compound; system; functional; remark; Gibbs energy of the product complex relative to the separated reactants (25 °C) [kJ/mol]
Si–N bond cleavage by aqueous H2PO4⁻ in the silicon nitride cluster model Si(NHSiH3)F2-NHSiH3; plus 3 explicit H2O, etchant conc. 1 M, proceeding associatively; LC-ωPBE-D3(BJ)/SMD//B3LYP-D4; this method missed its lab check; -38.6
BN cluster model B(NH2)2–NHB(NH2)2 undergoing B–N bond cleavage by HF (aq); plus 3 explicit H2O, etchant conc. 1 M, proceeding associatively; LC-ωPBE-D3(BJ)/SMD//B3LYP-D4; this method missed its lab check; -48.5
the aqueous oxidation of the Si-Ge bond of SiH(GeH3)(OH)-GeH3 (a cluster model of SiGe) by H2SO5; 3 further explicit waters, etchant at 1 mol/L, its parts already together, multistep oxidation; PBE0-D3(BJ)/SMD//B3LYP-D4; this method missed its lab check; -433.3
aqueous cleavage of the Si-Ge bond of SiH-Ge at a corner of a ten-atom cage cut from silicon and capped with H, as on a (111) face, with Si elsewhere (a cluster model of SiGe) by F⁻; plus 3 explicit H2O, etchant conc. 1 M, proceeding associatively; ωB97M-V/SMD//B3LYP-D4; this method missed its lab check; 8.2
the aqueous cleavage of the Ge-O bond of GeF3-OSi(OH)3 (a cluster model of a silicate of Ge) by HF2⁻; 3 further explicit waters, etchant at 1 mol/L, associative path; ωB97M-V/SMD//B3LYP-D4; this method missed its lab check; -100.3
Si-N bond breaking by aqueous N(CH3)4⁺/OH⁻ etchant in the Si nitride model cluster Si(NH2)2(OH)-NH2; with 3 extra water molecules treated explicitly, 1 mol L⁻¹ preassembled etchant, via an associative pathway; ωB97M-V/SMD//B3LYP-D4; this method missed its lab check; -49.0
aqueous cleavage of the Si-O bond of SiF-O at a corner of the prism Si6O9, on the edge between its two triangles, whose other corners bear H (a cluster model of SiO2) by F⁻; plus 3 explicit H2O, etchant conc. 1 M, proceeding associatively; LC-ωPBE-D3(BJ)/SMD//B3LYP-D4; this method missed its lab check; 0.6
water attack on cluster-modeled SiO2 (Si(OSiH3)(OH)2-OH) with Si-O bond rupture in aqueous solution; associative reaction in pure water with 3 more waters included explicitly; DLPNO-CCSD(T)/CBS//B3LYP-D4 plus ωB97M-V/SMD solvation; this method missed its lab check; 12.5
aqueous Ge-O scission with H3PO4 as the etching species (Ge(OH)3-OGe(OH)3 cluster for GeO2); +1 explicit H2O, [etchant] = 1 M, associative route; ωB97M-V/C-PCM//B3LYP-D4; this method missed its lab check; 21.6
aqueous cleavage of the In-O bond of In(OH)2(H2O)-OZn(OH)(H2O)2 (a cluster model of an oxide of In, Ga, Zn or Sn, such as IGZO or ITO) by oxalic acid; explicit solvation by 3 further H2O, 1 mol dm⁻³ etchant, mechanism in which the metal first coordinates the new ligand; r²SCAN-D4/SMD//B3LYP-D4; "this method missed its lab check; a structure keeps a stray imaginary mode; includes the metal's uptake of water; the metal may hold too few waters; forms with a further bridge, which can be much lower, were left out"; -104.9
aqueous cleavage of the Si-O bond of SiF-O at a corner of the cage Si4O6, whose other corners bear H (a cluster model of SiO2) by water (helped by H3PO4); plus 3 explicit H2O, etchant conc. 1 M, proceeding associatively; ωB97M-V/SMD//B3LYP-D4; this method missed its lab check; -62.5
the aqueous cleavage of the Si-N bond of Si(OH)3-NHSiH3 (a cluster model of silicon nitride) by HF2⁻; 1 further explicit water, etchant at 1 mol/L, associative path; ωB97M-V/C-PCM//B3LYP-D4; "this method missed its lab check; with so few waters the separated reactants lie too high, so the etchant seems too reactive"; -24.2
F⁻ attack on the Si-Si bond of SiH3-SiH3 in aqueous solution (silicon cluster model); plus 2 explicit H2O, etchant conc. 1 M, proceeding associatively; DLPNO-CCSD(T)/CBS//B3LYP-D4 plus ωB97M-V/SMD solvation; this method missed its lab check; -44.0
aqueous-phase reaction of OH⁻ with Ge(GeH3)(OH)2-GeH3 (Ge cluster model) that breaks the Ge-Ge bond; plus 6 explicit H2O, etchant conc. 1 M, proceeding associatively; PBE0-D3(BJ)/SMD//B3LYP-D4; this method missed its lab check; -4.6
Ge-Si bond breaking by NH2O⁻(aq) in SiGe modeled as a Ge(OH)3-SiH3 cluster; plus 3 explicit H2O, etchant conc. 1 M, proceeding associatively; ωB97M-V/C-PCM//B3LYP-D4; this method missed its lab check; -49.6
the aqueous cleavage of the B-N bond of B(NH2)2-NHB(NH2)2 (a cluster model of boron nitride) by OH⁻; 3 further explicit waters, etchant at 1 mol/L, associative path; DLPNO-CCSD(T)/CBS//B3LYP-D4 plus ωB97M-V/SMD solvation; this method missed its lab check; -0.8
Ta–O bond cleavage in TaO(OH)2-OTaO(OH)2 (a cluster model of Ta2O5) by HF together with H3O⁺ in aqueous solution; 3 additional explicit water molecules, 1 M preassociated etchant, incoming ligand binds to the metal first; PBE0-D3(BJ)/SMD//B3LYP-D4; "this method missed its lab check; includes the metal's uptake of water; the metal may hold too few waters; forms with a further bridge, which can be much lower, were left out"; -93.5
aqueous cleavage of the Si-N bond of SiCl(OH)2-NHSiH3 (a cluster model of nitride with leftover Cl) by F⁻; plus 3 explicit H2O, etchant conc. 1 M, proceeding associatively; PBE0-D3(BJ)/SMD//B3LYP-D4; this method missed its lab check; -27.2
aqueous Zr-O scission with HF as the etching species (Zr(OH)F2-OZr(OH)3 cluster for ZrO2); explicit solvation by 3 further H2O, 1 mol dm⁻³ etchant, mechanism in which the metal first coordinates the new ligand; r²SCAN-D4/SMD//B3LYP-D4; "this method missed its lab check; includes the metal's uptake of water; the metal may hold too few waters; forms with a further bridge, which can be much lower, were left out"; -98.3
the aqueous cleavage of the Ge-Ge bond of GeH(OH)2-GeH3 (a cluster model of germanium) by HF2⁻ with NH4⁺; 3 further explicit waters, etchant at 1 mol/L, its parts already together, associative path; PBE0-D3(BJ)/SMD//B3LYP-D4; this method missed its lab check; 8.3
Si–Si bond cleavage in the silicon cluster model SiH(SiH3)(OH)-SiH3 by OH⁻ in the presence of N(CH3)4⁺ in aqueous solution; with 3 extra water molecules treated explicitly, 1 mol L⁻¹ preassembled etchant, via an associative pathway; ωB97M-V/SMD//B3LYP-D4; this method missed its lab check; -109.6
the aqueous cleavage of the Ge-Ge bond of Ge(GeH3)(OH)2-GeH3 (a cluster model of germanium) by F⁻; 4 further explicit waters, etchant at 1 mol/L, associative path; ωB97M-V/C-PCM//B3LYP-D4; this method missed its lab check; 33.3
aqueous cleavage of the Si-O bond of Si(OH)3-OAs(OH)2 (a cluster model of arsenic-doped oxide) by two HF; with 3 extra water molecules treated explicitly, 1 mol L⁻¹ preassembled etchant, via an associative pathway; ωB97M-V/SMD//B3LYP-D4; this method missed its lab check; 2.2
aqueous Ta-O scission with HF as the etching species (TaO(OH)2-OTaO(OH)2 cluster for Ta2O5); explicit solvation by 6 further H2O, 1 mol dm⁻³ etchant, mechanism in which the metal first coordinates the new ligand; r²SCAN-D4/SMD//B3LYP-D4; "this method missed its lab check; includes the metal's uptake of water; the metal may hold too few waters; forms with a further bridge, which can be much lower, were left out"; -102.9